According to HSE06, MnRaTeO6 in P312, No. 149 has a calculated widest gap near the Fermi level of 3.761 eV, a calculated gap between filled and empty levels of 3.761 eV and a largest spin moment on one atom of 2.965 μB.
At the HSE06 level, an As dopant on a Se site (next to 2 Mg and 2 Zn) in Zn3Mg3S4Se2 in Cm, No. 8 (1 in every 6 substituted) shows a calculated widest gap near the Fermi level of 1.376 eV, a calculated gap between filled and empty levels of 1.363 eV, a net spin moment of the cell of 1 μB and a largest spin moment on one atom of 0.396 μB.